Within r²SCAN ΔSCF on r²SCAN+rVV10 geometries, an O atom (bonded to 3 W of the surface; one of 2 alike) of reacted RuO4 (split into O2Ru (on W) and 2 × O (on W)) on W(110), with half a layer of O in threefold hollows (2×1) (coverage 0.88 per nm²) (remark: its lab check passed, but had no case like this; other products may be lower) is found to have an O 1s BE (vs. EF, one-point calibration to experiment) of 530.18 eV.

Interstitial K in wurtzite BeO [P63mc] was studied in r2SCAN meta-GGA (remark: this charge state isn't settled; may be far off, from a poor partition), where its Bader charge on K for defect charge state q = -1 equals 0.70 e.

Within r2SCAN meta-GGA, C on Si's site with added H near the interface of Si4O5N2 on Si(001) (3.5 Å into the Si from interface 1) (remark: one site in one model; one charge is only metastable; the same calculation in HSE06 missed its lab check) is found to have a Fermi energy relative to the Si VBM at which charge states +1 and 0 are equally stable of -0.03 eV and a Fermi energy relative to the Si VBM at which charge states 0 and -1 are equally stable of 0.84 eV.

Ge substituting for Al at the Σ3 (111)[1-10] symmetric tilt grain boundary in CsCl-type NiAl (one solute atom per 0.57 nm²) was studied in r2SCAN meta-GGA (remark: not checked against measurements; the fracture surfaces are metastable), where its solute-induced change in the work of separation per solute atom in the Rice-Wang model, solute staying where cleavage leaves it (negative = embrittling) equals -0.84 eV, its Δ(2γ_int), solute left at its as-cleaved site equals -0.24 J m⁻² and its surface segregation energy from a substitutional site in bulk NiAl, solute left at its as-cleaved site (negative if bound) equals -1.16 eV.